Computed values

Sn2Te (P6_3/mmc) by BLYP (remark: doubtful) => electronic DOS in a window of about ±0.2 eV centered on the Fermi energy 0.691 states/eV per atom
MnTe (F-43m), -0.75% biaxial strain in the (111) plane by PBEsol+SOC => electronic DOS in a window of about ±0.2 eV centered on the Fermi energy 0.629 states/eV per atom, maximum spin magnetic moment on a single atom 4.240 μB, maximum on-site orbital magnetic moment (absolute value) 0.032 μB [lab value: unstrained MnTe (NiAs type, P63/mmc): ordered moment = 5 μB (for Mn)]